DFT results

Formula, Symmetry, Functional, Result
Ca2EuIrO6, No. 148, DFT-r2SCAN, resistivity–mean free path product along the worst axis 75.5 ×10⁻¹⁶ Ω m²; spin polarization of the current 100 %
Cu3HfS4, No. 38, DFT-r2SCAN, resistivity–mean free path product along the worst axis 28.9 ×10⁻¹⁶ Ω m²
TiFe5Co6, Cmmm, DFT-r2SCAN, resistivity–mean free path product along the worst axis 13.8 ×10⁻¹⁶ Ω m²; spin polarization of the current 54 %
CaZn2Ga6, No. 123, DFT-r2SCAN, resistivity–mean free path product along the worst axis 16.6 ×10⁻¹⁶ Ω m²
Pt12AgIn3, No. 123, DFT-r2SCAN, resistivity–mean free path product along the worst axis 14.6 ×10⁻¹⁶ Ω m²
Ca3Cu2Ge4, No. 12, DFT-r2SCAN, resistivity–mean free path product along the worst axis 50.0 ×10⁻¹⁶ Ω m²
CaLa5Sn3, P63/mcm, DFT-r2SCAN, resistivity–mean free path product along the worst axis 62.7 ×10⁻¹⁶ Ω m²; spin polarization of the current -10 %
Ca3Pd8Cu, No. 160, DFT-r2SCAN, resistivity–mean free path product along the worst axis 19.8 ×10⁻¹⁶ Ω m²
Sr3Ca12Ag, No. 123, DFT-r2SCAN, resistivity–mean free path product along the worst axis 29.9 ×10⁻¹⁶ Ω m²; spin polarization of the current 0.0 %
ScZr2Ni9, No. 123, DFT-r2SCAN, resistivity–mean free path product along the worst axis 26.1 ×10⁻¹⁶ Ω m²
Sc2RhPdAl4, No. 38, DFT-r2SCAN, resistivity–mean free path product along the worst axis 15.4 ×10⁻¹⁶ Ω m²
MoGaAl, No. 2, DFT-r2SCAN, resistivity–mean free path product along the worst axis 69.4 ×10⁻¹⁶ Ω m²